Simulation summary

[HSE06 ΔSCF on r²SCAN+rVV10 geometries] HfO₂ (amorphous, bare surface), Hf atom (in Cl3Hf; bonded to 3 Cl, and to 2 O of the surface) of reacted HfCl4 (split into Cl3Hf (on Hf and O) and Cl (on Hf)), coverage = 0.84/nm2 (remark: its lab check passed, but had no case like this; one small patch, and a learned potential made the glass; its calibration, in a metal, may not carry over; other products may be lower; less sure for a transition metal in a compound): binding energy Eb of the hafnium 4f7/2 level with respect to the vacuum level of the surface without adsorbates (calibrated to one measured line) = 22.35 eV